First-principles data

an extra Co atom in amorphous Zr2Al2O7, mean over cells' lowest sites; PBEsol on r2SCAN geometries (remark: not checked against measurements; a learned potential made the glass; an electronic state is unsure); ε(+3/+2) − Ev: 1.01 eV; ε(+2/+1) − Ev: 1.92 eV
amorphous HfO2 with 6.7 OH per nm², then modified (added HF: 1.7 per nm²), recoil ejection of HfF(OH) from the surface, 10.69 eV recoil of HfF(OH) as a whole along the outward surface normal, 4 Hf-O bonds to the surface, Hf 2.06 Å below the highest atom, 1.19 nm² cell, 0 K, single trajectory, departing fragment = kicked atoms plus any ligands still attached, minus any atoms that broke away; r2SCAN molecular dynamics (remark: may be off, as the trajectory didn't conserve energy well; a learned potential made the glass); Δz of the departing fragment at 264.75 fs: 3.50 Å; Δz of the departing fragment at 343.86 fs: 4.00 Å